When a freestanding (101)-oriented ZrO2 thin film 8 cation layers thick, cut from the ferroelectric orthorhombic Pca2_1 phase (polar axis [001], (1×2) surface cell of 74 Å² with 1 × (OH⁻ adsorbed on the P+ surface, H⁺ on the P− surface)) is calculated with one-shot HSE06 on r2SCAN+rVV10 orbitals and geometries (remark: this method missed its lab check; sensitive to the arrangement of H; the k-mesh can miss a band edge), the ionisation energy (from the bulk band edge, polarization's positive face) is 6.84 eV and the ionisation energy (from the bulk band edge, polarization's negative face) is 7.67 eV.
We ran one-shot HSE06 on r2SCAN+rVV10 orbitals and geometries on a slab model of the monoclinic Hf0.5Zr0.5O2 (010) surface (P21/c, free-standing, 6 cation layers) (layered Hf/Zr ordering, 4 adsorbed H2O per face, 27 Å² surface cell) (remark: this method missed its lab check; some molecules are loosely bound and turn easily; sensitive to the arrangement of H; the k-mesh can miss a band edge) and found that its ionisation energy (from the bulk band edge, face with the higher vacuum level) is 7.55 eV and its ionisation energy (from the bulk band edge, face with the lower vacuum level) is 6.37 eV.
When an unsupported (001) nanosheet comprising 8 cationic layers of orthorhombic Pbcn-HfO2 (bare slab, Miller indices for a 4.9 × 5.7 × 5.2 Å cell) is calculated with one-shot HSE06 on r2SCAN+rVV10 orbitals and geometries (remark: not checked against measurements; the k-mesh can miss a band edge), the ionisation energy (mean of both faces) is 7.61 eV, the electron affinity (mean of both faces) is 2.36 eV and the calculated band gap (counting any surface states) is 5.25 eV.
When an unsupported (001) slab of rutile TiO2 (space group P42/mnm) containing 3 cation layers (pristine surface, fixed symmetry) is calculated with r2SCAN+rVV10 (remark: the same calculation in HSE06 missed its lab check; keeps its phase only while its symmetry is held; the k-mesh can miss a band edge), the ionisation energy (from the bulk band edge, mean of both faces) is 5.82 eV.